{"compound": "Bi2VSbO8", "space_group": "I-4", "method": "N12", "remark": "doubtful: it includes the strain energy of another functional's geometry", "mixing energy relative to BiVO4 and BiSbO4 in the I41/a structure [meV per atom]": 12.48}